Calculated properties

Calculations on ordered BaHf0.5Ti0.5O3 in No. 225 with LDA (VWN) yield a computed bandgap energy of 2.33 eV. Experimentally, BaHf0.5Ti0.5O3 (alloy, amorphous) has an optical gap of 4.6 eV (film, spectroscopic ellipsometry).
With r2SCAN meta-GGA, we obtain for Ni7AuIn4 in P2/m a unit-cell edge length a of 5.288 angstrom, a unit cell dimension b of 4.230 angstrom, a unit cell dimension c of 7.534 angstrom, a density ρ of 10.52 g/cm3, a nearest-neighbor distance averaged over all atoms of 2.572 angstrom and a conventional unit cell angle β of 92.05 deg.
With DFT (PBE), we obtain for ScFe3Pt3P4 in No. 38 (magnetic ordering: ferromagnetic) a mean density of states in a window of roughly ±0.4 eV centred on E_F of 0.528 states/eV per atom, a spin polarisation in the vicinity of the Fermi level of -5.22 % and a maximum spin magnetic moment on a single atom of 0.804 Bohr magnetons.
With DFT (PBE), we obtain for Al3PN2 in Cmc21 (-4.5% uniaxial strain along [001], other dimensions held) a hole eff. mass (directional harmonic avg.) of 0.963 m_e, an E_strained − E_unstrained of 22.16 meV/atom and a σ (uniaxial, tension positive) of -11.90 GPa.
With DFT (PBEsol), we obtain for EuGeN2 in No. 156 (in the unit cell of EuSiN2) a mean Fermi speed of 1.376 10⁵ m/s and a maximum spin magnetic moment on a single atom of 6.489 Bohr magnetons.
With DFT (PBEsol), we obtain for Sc5YN6 in P4/mmm a B_0 of 200 GPa.
With DFT (PBE), we obtain for TiGe in No. 194 (remark: without LO-TO splitting) an ω_max(Γ) of 305 cm-1.
With PET-MAD-S 1.6 (machine-learned potential), we obtain for R8 Ge in No. 148 a wavenumber of the lowest-lying optical phonon at the Brillouin zone centre (negative if imaginary) of 68.80 cm-1.
With DFT (PBEsol), we obtain for ordered Cs0.5Rb0.5GeCl3 in No. 123 an average electron effective mass of 0.12 m_e.
Calculations on Ni2CuSn in P-6m2 with DFT (PBEsol) (remark: doubtful) yield a mean Fermi speed of 4.308 10⁵ m/s.
Calculations on Mn5FeSn2 in No. 38 with DFT (PBEsol) yield a longest Sn–neighbour distance in the first coordination sphere of 2.716 angstrom.
With r2SCAN meta-GGA, we obtain for LiNiBO3 in No. 9 a maximum spin magnetic moment on a single atom of 1.690 Bohr magnetons.